First-principles data

With r²SCAN+rVV10, we obtain for the band of the rock of CH3 bonded to Si (the 3rd highest in wavenumber of 3 such; 4 modes per cell) on silylated amorphous SiO2 at coverages of 2.1 nm⁻² for OSi(CH3)3 and 2.1 nm⁻² for OH (in-plane cell area of 1.5 nm²) (remark: such values missed their lab check in r2SCAN+rVV10; one small patch, and a learned potential made the glass) an intensity-weighted average harmonic wavenumber of 682 cm-1 and an ω_harm (D in place of H) of 521 cm-1.